First-principles data

| Formula | Symmetry | Functional | Incompressibility [GPa] |
|---|---|---|---|
| Sr2Rh4Sn3Ge | P-4m2 | r2SCAN | 102 |
| MnFe<sub>2</sub>Ge<sub>3</sub> | #65 | r2SCAN | 106 |
| La<sub>2</sub>PdAg<sub>2</sub> | #38 | r2SCAN | 63 |
| Mn<sub>3</sub>Zn<sub>11</sub> | #71 | r2SCAN | 88 |